Calculated properties

bond cleavage in adsorbed SiI₂ yielding SiI* + I* on the Mo/Si termination of tetragonal MoSi₂(110) | harmonic transition-state theory on RPBE//rev-vdW-DF2 (remark: the saddle has no imaginary mode on a rigid slab) | log10 of the forward rate constant in s⁻¹ (200 °C): 12.2 | log10 of the forward rate constant in s⁻¹ (300 °C): 12.2 | log10 of the forward rate constant in s⁻¹ (400 °C): 12.2 | log10 of the backward rate constant in s⁻¹ (300 °C, per site at unit coverages): 9.1 | log10 of the reaction probability per collision from the gas (300 °C): 0.0
amorphous InGaO_x (In/Ga = 1/2), O atom (bonded to 1 In and 2 Ga; 2.54 Å from the defect) at an O vacancy holding one H (charge +1; as H on metal; the missing O was bonded to 1 In and 2 Ga; nearest metals Ga at 1.8 Å, Ga at 1.9 Å, In at 2.1 Å, Ga at 3.0 Å and Ga at 3.3 Å) | LAK on r²SCAN geometries (remark: such values missed their lab check; a learned potential made the glass) | quadrupole coupling C_Q of ¹⁷O: 4.38 MHz
bilayer of PtSSe (Se-Pt-S from the bottom) on PtSSe (S-Pt-Se from the bottom) midway between AbC AcB and AbC BaC stacking, stacking listed bottom to top, anions in uppercase | optB86b-vdW (remark: not checked against measurements; sensitive to the choice of valence shells) | energy relative to AbC AcB stacking: 24.51 meV per unit cell | interlayer spacing between the facing atomic planes: 3.097 Å
two-atom system of uncharged La and Pb in free space, lowest-lying state found, unrestricted orbitals | scalar-relativistic r²SCAN (remark: spin-contaminated, so the true ground state's may differ) | net number of unpaired spins (0.7 Å apart): 1 | net number of unpaired spins (1 Å apart): 1
a free-standing (110) film of 2 cation layers cut from rutile (P42/mnm) SnO2, bare | HSE06 on r²SCAN+rVV10 geometries (remark: not checked against measurements; the k-mesh can miss a band edge) | electron affinity (from the bulk band edge, mean of both faces): 6.34 eV
the reaction Al(N(CH3)2)3Cl* → Al(N(CH3)2)2Cl* + N(CH3)2* on Al/Cu-terminated θ-CuAl2(101) | rev-vdW-DF2 (remark: this method missed its lab check; the surface itself rearranges; the barrier may be too low, as DFT didn't follow the whole path) | activation barrier from the adsorbed reactant: 0.15 eV
hexagonal HfB₂ (P6/mmm, #191), interstitial nickel atom (Niᵢ) | optB86b-vdW on r²SCAN geometries (remark: not checked against measurements; may not be converged with the cell's size; it pushes an atom of B off its site) | solution energy (against bulk Ni): 6.06 eV
cubic CaF₂, pair made of sodium incorporated on the calcium sublattice and a fluorine vacancy (Na_{Ca}–V_{F}), charge 0, atom: Na with 7 F at 2.28 to 2.40 Å, part of the defect | r²SCAN ΔSCF (remark: such values missed their lab check, which had only other elements) | core-level Na 1s binding-energy shift (relative to Na on Ca's site at charge -1): 0.47 eV | initial-state part of the Na 1s shift (relative to Na on Ca's site at charge -1): 0.50 eV | final-state (screening) part of the Na 1s shift (relative to Na on Ca's site at charge -1): -0.03 eV
O_i point defect near the interface of a-Al₂O₃ on a-InGaZn₄O₇, 4.4 Å into the amorphous Al2O3 from interface 1, bonded to 3 Al at charge +2, bonded to 4 Al at charge -2, Fermi level at the VBM of amorphous InGaZn4O7, against O2 molecules | HISS (remark: one site in one model; the defect moves or rebonds away from this site; its depth differs with its charge; not checked against measurements) | formation energy (charge +1): -0.45 eV
OH–Si(111) with one OH on every atop site, band of the O-H stretch of OH bonded to Si (one mode per cell) at the reacting site after the step O-H* + MoO2Cl2 → O-MoO2Cl* + HCl, supercell cross-section 1.2 nm² | PBEsol (remark: an idealized termination; the product may have lower forms) | mean length of the stretching bonds: 0.977 Å
bond scission in HCOOH* to give HCO* and OH* on Ir(111) with a pre-existing PF₃ adlayer of density 2.9 nm⁻², cell cross-section 1.03 nm^2 | harmonic transition-state theory on rev-vdW-DF2 (remark: this method missed its lab check on clean surfaces' barriers) | log10 of the forward rate constant in s⁻¹ (200 °C): 7.4 | log10 of the forward rate constant in s⁻¹ (300 °C): 8.1 | log10 of the forward rate constant in s⁻¹ (400 °C): 8.7 | log10 of the backward rate constant in s⁻¹ (300 °C, per site at unit coverages): 9.9
bare β-Ga₂O₃ (010) surface, C atom (in C6H16NSi; bonded to H, N and 2 C; C-N 1.52 Å, C-C 1.53 Å) of reacted SiH3(NiPr2) (split into C6H16NSi (on Ga and O) and H (on Ga)), θ = 0.73 nm⁻² | r²SCAN ΔSCF on r²SCAN+rVV10 geometries (remark: its lab check passed, but had no case like this; the surface is metastable, as it has a lower form; other products may be lower) | core-level C 1s binding energy (from the vacuum level of the adsorbate-free surface, calibrated to one measured line): 291.71 eV
bare amorphous InGaZnO4, band of the Ga-O stretch of O bonded to Al and Ga (mixed with the Al-O stretch of O bonded to Al and Ga; one mode per cell) at the reacting site after the step AlMe2* → AlMe* + Me* (earlier: AlMe3 monomer dissociates at its bond to Me), 1.2 nm² cell | rev-vdW-DF2 (remark: not checked against measurements; one small patch, and a learned potential made the glass; the product may have lower forms) | infrared intensity (per cell, field normal to the surface): 4.1 km/mol
a-InGaZnO (In:Ga:Zn = 4:1:1), In atom (bonded to 5 O; to 4 O without the defect; 3.86 Å from the defect) at an O vacancy (charge 0; the missing O was bonded to 4 In; nearest metals In at 1.8 Å, In at 2.0 Å, In at 2.4 Å, In at 2.7 Å and In at 3.6 Å) | r2SCAN (remark: such values missed their lab check, which had only other elements; a learned potential made the glass; it may ionize in a larger cell) | quadrupole coupling C_Q of ¹¹⁵In: 167 MHz | field-gradient asymmetry η: 0.78
a-InGaZnO (In:Ga:Zn = 2:3:1), Ga atom (bonded to 5 O at 1.82 to 2.08 Å), quenched, defect-free, sample ID 5 | LAK on r²SCAN geometries (remark: such values missed their lab check; a learned potential made the glass) | quadrupole coupling C_Q of ⁷¹Ga: 18.6 MHz
ordered Hf₀.₅Zr₀.₅O₂ (Pc, #7), pair made of aluminum incorporated on the hafnium sublattice and tungsten incorporated on the hafnium sublattice (Al_{Hf}–W_{Hf}), polar orthorhombic phase, Hf and Zr in alternate (001) planes, charge 0, spin 1/2, about C1 symmetry, nucleus: Zr with 7 O at 2.01 to 2.35 Å, 3.46 Å from the atom with the most spin | PBEsol on HSE06 geometries | net spin on the atom (in its Voronoi cell): 0.007 electrons